Calculated properties

Crystal; Space group; Functional; Calculated least direct gap [eV]
BiSbOS₂; P2₁/m; HSE06; 0.63
TlGeI2Br; Pc; HSE06; 1.43
Li2SO4·H2O; P21; HSE06; 7.70
Tl₄BS₃Br; Cm; PBEsol; 1.68
Mg₂ZnBN₃; P6₃/mmc; HSE06; 2.16
Ca₃Sc₂Ti₃O₁₂; Ia3̄d; HSE06; 5.76
Na3TlF6; P-31c; HSE06; 5.60
Cs₂GeBrCl₃; Aem2; HSE06; 2.33